ZnZr(BO3)2 [R-3] | r²SCAN+rVV10 | enthalpy of formation: -2.77 eV/atom
intermetallic PtCuZn [Cmmm] | DFT (r2SCAN) | enthalpy of formation: -0.40 eV/atom
magnesium thorium sulfide (MgThS3) [Cmcm] | DFT (PBEsol) | enthalpy of formation: -1.80 eV/atom
lithium palladium hydride (LiPdH) [P4/mmm] | DFT (PBEsol) | enthalpy of formation: -0.45 eV/atom
strontium gold hydride (SrAuH) [P-6m2] | DFT (r2SCAN) | enthalpy of formation: -0.49 eV/atom
intermetallic Th2Au2Al [P4/mbm] | DFT (r2SCAN) | enthalpy of formation: -0.65 eV/atom
Rb3In3Te4I4 [P222] | DFT (r2SCAN) | enthalpy of formation: -0.95 eV/atom
potassium copper sulfide (KCu2S2) [Imm2] | rev-vdW-DF2 | enthalpy of formation: -0.54 eV/atom
NaTl2F3 [I4/mmm] | DFT (r2SCAN) | enthalpy of formation: -2.18 eV/atom
La3Ge2Cl [Immm] | DFT (r2SCAN) | enthalpy of formation: -1.41 eV/atom
rubidium strontium tungsten oxide (Rb2Sr2W3O12) [R-3] | DFT (r2SCAN) | enthalpy of formation: -2.56 eV/atom
CaCuSb2 [P4/nmm] | r²SCAN+rVV10 | enthalpy of formation: -0.56 eV/atom